First-principles data

Task: estimate the LDA result for neutral Cu on the Ge site (Cu_{Ge}) in stannite Cu2CdGeSe4 (space group I-42m) (32-atom cell).
Answer: computed E_LUMO − E_HOMO 0.000 eV

Task: estimate the LDA result for rhombohedral indium gallium selenide (InGaSe2) (space group R3m).
Answer: computed E_LUMO − E_HOMO 0.122 eV and computed width of the largest electronic gap close to EF 0.251 eV